Calculated properties

With r²SCAN, we obtain for a Si dangling bond (backed by two C and one N) near the interface of nitrided SiO2 on 4H-SiC(11-20) (0.7 Å into the 4H-SiC from interface 1) (remark: one site in one model; shallow levels aren't counted) a thermodynamically stable charge state with EF at the 4H-SiC valence band maximum of 1 e and a stable charge state for EF at the 4H-SiC conduction band minimum of -1 e.